Simulation summary

## zero-bias junction of w-Al$_{0.75}$Sc$_{0.25}$N(0001) with Ta-terminated TaN(111) on both sides, 8 cation monolayers, zigzag-chain minority-cation order, rs-TaN epitaxially strained to the film, abrupt interfaces, single-domain state, values for the interface that P points toward
r2SCAN+rVV10 results
remark: not checked against measurements; an electrode reconstructed
distance between the film's outermost cation plane and the first electrode plane: 2.64 Å
buckling Δz of the first electrode plane: 0.20 Å
QTAIM charge per unit area on the closer half of the electrode: -2.15 e/nm²
mean QTAIM charge of the outermost N atoms in the film: -2.26 e
Δz$_{max}$ of the film's N beyond its outermost cations: -0.47 Å

## a shorted capacitor of tetragonal (P42/nmc) HfO2 (100) between Mo(110) electrodes, 8 cation planes thick, clamped to the polar phase's lattice, pseudocubic indices, fourfold axis in the plane along the polar phase's long axis, bcc Mo strained to fit the film, abrupt single-domain model, at the wider of its two interfaces
r2SCAN+rVV10 results
remark: not checked against measurements; the film reconstructed here
distance between the film's outermost cation plane and the first electrode plane: 2.68 Å
buckling Δz of the first electrode plane: 0.29 Å
QTAIM charge per unit area on the closer half of the electrode: 1.85 e/nm²
mean QTAIM charge of the outermost O atoms in the film: -1.26 e
Δz$_{max}$ of the film's O beyond its outermost cations: 1.17 Å

## Rh(001)/P4mm-PbTiO$_{3}$(001)/Rh(001) junction in short circuit, 17 cation planes thick, ending in TiO2, fcc Rh strained to fit the film, abrupt single-domain model, at the interface that the polarization points toward
r2SCAN+rVV10 results
remark: not checked against measurements
distance between the film's outermost cation plane and the first electrode plane: 1.89 Å
buckling Δz of the first electrode plane: 0.00 Å
QTAIM charge per unit area on the closer half of the electrode: -0.41 e/nm²
mean QTAIM charge of the outermost O atoms in the film: -1.18 e
Δz$_{max}$ of the film's O beyond its outermost cations: -0.23 Å

## zero-bias junction of w-AlN(0001) with N-terminated NbN(111) on both sides, 8 cation planes thick, rock-salt NbN strained to fit the film, abrupt single-domain model, at the interface that the polarization points toward
r2SCAN+rVV10 results
remark: not checked against measurements; an electrode reconstructed
distance between the film's outermost cation plane and the first electrode plane: 1.90 Å
buckling Δz of the first electrode plane: 0.00 Å
QTAIM charge per unit area on the closer half of the electrode: -6.47 e/nm²
mean QTAIM charge of the outermost N atoms in the film: -2.39 e
Δz$_{max}$ of the film's N beyond its outermost cations: -0.56 Å